DFT results

compound; symmetry; functional; result
La2MgGa4Al3 intermetallic; P-4m2, no. 115; r2SCAN; "La 5d partial density of states at the Fermi level per eV per La atom 0.60; La 4f partial density of states at the Fermi level per eV per La atom 0.13; Ga 4s partial density of states at the Fermi level per eV per Ga atom 0.061; Ga 4p partial density of states at the Fermi level per eV per Ga atom 0.21; Al 3p partial density of states at the Fermi level per eV per Al atom 0.16"
Sc5AuIn4 intermetallic; P4/mmm, no. 123; r2SCAN; "Sc 3d partial density of states at the Fermi level per eV per Sc atom 0.97; Au 5d partial density of states at the Fermi level per eV per Au atom 0.10; In 5s partial density of states at the Fermi level per eV per In atom 0.022; In 5p partial density of states at the Fermi level per eV per In atom 0.21"
yttrium americium oxide (YAm6O12); R-3, no. 148; r2SCAN; "Y 4d partial density of states at the Fermi level per eV per Y atom 0.025; Am 6d partial density of states at the Fermi level per eV per Am atom 0.044; Am 5f partial density of states at the Fermi level per eV per Am atom 1.36; O 2p partial density of states at the Fermi level per eV per O atom 0.16"
YMg2Bi2 intermetallic; P-3m1, no. 164; r2SCAN+rVV10; "Y 4d partial density of states at the Fermi level per eV per Y atom 1.40; Bi 6s partial density of states at the Fermi level per eV per Bi atom 0.030; Bi 6p partial density of states at the Fermi level per eV per Bi atom 0.078"
Y4As3Se; I4/mmm, no. 139; r2SCAN; "Y 4d partial density of states at the Fermi level per eV per Y atom 0.34; As 4s partial density of states at the Fermi level per eV per As atom 0.002; As 4p partial density of states at the Fermi level per eV per As atom 0.066; Se 4p partial density of states at the Fermi level per eV per Se atom 0.043"
titanium nickel palladium arsenide (Ti3NiPd3As4); Pm, no. 6; r2SCAN; "Ti 3d partial density of states at the Fermi level per eV per Ti atom 0.51; Ni 3d partial density of states at the Fermi level per eV per Ni atom 0.23; Pd 4d partial density of states at the Fermi level per eV per Pd atom 0.077; As 4s partial density of states at the Fermi level per eV per As atom 0.004; As 4p partial density of states at the Fermi level per eV per As atom 0.073"
BaSr2Mg2In2 intermetallic; R-3m, no. 166; r2SCAN; "Ba 5d partial density of states at the Fermi level per eV per Ba atom 0.31; Sr 4d partial density of states at the Fermi level per eV per Sr atom 0.45; In 5s partial density of states at the Fermi level per eV per In atom 0.008; In 5p partial density of states at the Fermi level per eV per In atom 0.34"
WRh4Pt4; I4/mmm; r2SCAN; "W 5d partial density of states at the Fermi level per eV per W atom 0.26; Rh 4d partial density of states at the Fermi level per eV per Rh atom 1.19; Pt 5d partial density of states at the Fermi level per eV per Pt atom 0.68"
PtAuSe4; C2/m; r2SCAN+rVV10; "Pt 5d partial density of states at the Fermi level per eV per Pt atom 0.17; Au 5d partial density of states at the Fermi level per eV per Au atom 0.21; Se 4p partial density of states at the Fermi level per eV per Se atom 0.35"
lanthanum copper germanide (La4Cu3Ge); Pmm2, no. 25; r2SCAN; "La 5d partial density of states at the Fermi level per eV per La atom 1.07; La 4f partial density of states at the Fermi level per eV per La atom 0.11; Cu 3d partial density of states at the Fermi level per eV per Cu atom 0.081; Ge 4s partial density of states at the Fermi level per eV per Ge atom 0.020; Ge 4p partial density of states at the Fermi level per eV per Ge atom 0.39"
Sc5NbRu6 intermetallic; Immm, no. 71; r2SCAN; "Sc 3d partial density of states at the Fermi level per eV per Sc atom 0.41; Nb 4d partial density of states at the Fermi level per eV per Nb atom 0.57; Ru 4d partial density of states at the Fermi level per eV per Ru atom 0.40"
indium tin telluride (InSn2Te4); I-42d, no. 122; r2SCAN+rVV10; "In 5s partial density of states at the Fermi level per eV per In atom 0.023; In 5p partial density of states at the Fermi level per eV per In atom 0.035; Sn 5s partial density of states at the Fermi level per eV per Sn atom 0.23; Sn 5p partial density of states at the Fermi level per eV per Sn atom 0.080; Te 5s partial density of states at the Fermi level per eV per Te atom 0.007; Te 5p partial density of states at the Fermi level per eV per Te atom 0.31"